First-principles data

Calculations on As3B4In3P4 (R3m) with PBEsol yield a density of states within about 0.4 eV of the Fermi level of 0.312 states/eV per atom. Calculations on Sc4Ag4Al3In intermetallic (Imm2) with LDA yield a density of states within about 0.4 eV of the Fermi level of 0.699 states/eV per atom. With PBEsol, we obtain for Mg2B2C (C2/m) a density of states within about 0.4 eV of the Fermi level of 0.150 states/eV per atom, a shear modulus (Hill average) of 21.69 GPa, a Young's modulus (Hill average) of 59.25 GPa, a highest zone-centre vibration of the computed cell of 1525 cm⁻¹, a Poisson's ratio (Hill average) of 0.365 and a longitudinal speed of sound in a polycrystal of 7.008 km/s. With HISS+SOC, we obtain for BaRh2GaAs (barium rhodium gallium arsenide) (I4mm) a density of states within about 0.4 eV of the Fermi level of 0.202 states/eV per atom. With revTPSS, we obtain for ReMo2S5Te (Cm) a density of states within about 0.4 eV of the Fermi level of 0.492 states/eV per atom. Calculations on Sr2Ni3AuZn4 intermetallic (Amm2) with HSE06 yield a density of states within about 0.4 eV of the Fermi level of 0.369 states/eV per atom and a highest zone-centre vibration of the computed cell of 202.5 cm⁻¹. With SG4, we obtain for K2GaBC2 (C2/m) a density of states within about 0.4 eV of the Fermi level of 0.182 states/eV per atom and an energy of mixing from KBC and KGaC in the P63/mmc structure of 103.2 meV/atom. Calculations on BiS3Sb2Sc6 (C2/m) with HSE06 yield a density of states within about 0.4 eV of the Fermi level of 0.369 states/eV per atom, a highest zone-centre vibration of the computed cell of 301.8 cm⁻¹ and an energy of mixing from Sc2BiS and Sc2SbS in the R-3m structure of 1.266 meV/atom. With r2SCAN+D3(BJ)-ATM+SOC, we obtain for ZrReSn2S8 (zirconium rhenium tin sulfide) (C2/m) a density of states within about 0.4 eV of the Fermi level of 0.439 states/eV per atom. With PBEsol, we obtain for La2Au intermetallic (Pnnm) (on the lattice of La2Ir) a density of states within about 0.4 eV of the Fermi level of 1.536 states/eV per atom, a Drude plasma energy (mean over directions) of 2.719 eV and a resistivity times mean free path, ρλ (mean over directions) of 18.54 10⁻¹⁶ Ω m². Calculations on TaNb2Au6Pb3 intermetallic (Cmmm) (on the lattice of TaNb2Au6Ga3) with LDA yield a density of states within about 0.4 eV of the Fermi level of 0.485 states/eV per atom. With PBEsol, we obtain for NbMo2AlC2 (P63/mmc) a density of states within about 0.4 eV of the Fermi level of 0.513 states/eV per atom, a shear modulus (Hill average) of 143.2 GPa, a Young's modulus (Hill average) of 357.5 GPa, an elastic constant C11 of 445.8 GPa, an elastic constant C12 of 138.1 GPa and an elastic constant C13 of 147.6 GPa.